DFT results

crystal  case  functional  remark  Al 2p3/2 binding energy (referenced to the vacuum level of the adsorbate-free surface, calibrated to one measured line) [eV]
non-crystalline Al₂O₃ carrying 7.2 OH per nm² of surface  Al atom (bonded to 2 C and Cl, and to O of the surface) of intact adsorbed AlMe2Cl, surface coverage 0.90 nm⁻²  PBEsol ΔSCF on r2SCAN+rVV10 geometries  its lab check passed, but had no case like this; one small patch, and a learned potential made the glass; the surface is metastable, as it has a lower form; its calibration, in a metal, may not carry over; a bond of the surface opens  78.32